First-principles data

formula  system  functional  remark  result
bare m-HfO₂(1̄11) surface  C atom (bonded to 3 F and C; one of 2 alike) of intact adsorbed hexafluoroacetylacetone (enol), coverage 0.76 per nm²  PBEsol ΔSCF on r2SCAN+rVV10 geometries  not checked against measurements; at best metastable, as a reacted form is lower  ΔBE(C 1s) relative to the C bonded to 3 F and C in gaseous hfacH, average of 2 such atoms -1.32 eV
amorphous SiO₂ with 4.1 OH groups/nm²  C atom (in a molecule with no bond to the surface; bonded to 2 H and 2 C; one of 2 alike) of intact adsorbed BuNH2, coverage 0.69 per nm²  PBEsol ΔSCF on r2SCAN+rVV10 geometries  not checked against measurements; one small patch, and a learned potential made the glass; the surface is metastable, as it has a lower form  core-level C 1s binding-energy shift (relative to C bonded to 2 H and 2 C in gaseous BuNH2, a mean over 2 such atoms) -0.67 eV
clean β-Si₃N₄(101̄0) surface  C atom (in CH3; bonded to 3 H, and to Si of the surface; one of 2 alike) of reacted AlMe3 (split into CH3Al (on N) and 2 × CH3 (on Si)), coverage 0.76 per nm²  PBEsol ΔSCF on r2SCAN+rVV10 geometries  not checked against measurements; other products may be lower  chemical shift of the carbon 1s binding energy relative to carbon bound to 3 H and Al in vapour-phase trimethylaluminium 0.63 eV
SiO₂ on polar 4H-SiC surfaces  C atom (bonded to 1 C at 1.52 Å and 3 Si at 1.97 to 1.98 Å; 1.6 Å from the defect's centre; 3.2 Å into the 4H-SiC from the interface at the C face (000-1) of 4H-SiC) at a Si vacancy (charge +2; 3.8 Å into the 4H-SiC from the interface at the C face (000-1) of 4H-SiC) in a stack  HSE06 ΔSCF  atoms' shifts narrowly missed their lab check; one small model of the interface; atoms move off their sites  C 1s core-level shift relative to the same atom in the defect-free structure 1.91 eV
p(2×1)-O/Mo(110) (0.5 ML, threefold hollow)  C atom (in C5HF6O2; bonded to O and 2 C; one of 2 alike) of reacted hexafluoroacetylacetone (enol) (split into C5HF6O2 (on Mo) and H (on O)), coverage 0.89 per nm²  r2SCAN ΔSCF on r2SCAN+rVV10 geometries  not checked against measurements; other products may be lower  core-level C 1s binding-energy shift (relative to C bonded to O and 2 C in gaseous Hhfac, a mean over 2 such atoms, after adding the adsorbate-free surface's work function) -4.58 eV; initial-state part of the C 1s shift (relative to C bonded to O and 2 C in gaseous Hhfac, a mean over 2 such atoms, after adding the adsorbate-free surface's work function) -0.82 eV; final-state (screening) part of the C 1s shift (relative to C bonded to O and 2 C in gaseous Hhfac, a mean over 2 such atoms, after adding the adsorbate-free surface's work function) -3.76 eV
0.25 ML O(hcp)/Ru(0001)-(2×2)  C atom (in a molecule with no bond to the surface; bonded to 3 H and Si; 1.5 Å above the adsorbate-free surface's top heavy atom) of intact adsorbed SiMe3(OMe), coverage 0.99 per nm²  PBEsol ΔSCF on r2SCAN+rVV10 geometries  not checked against measurements  core-level C 1s binding-energy shift (relative to C bonded to 3 H and Si in gaseous SiMe3(OMe), after adding the adsorbate-free surface's work function) -0.78 eV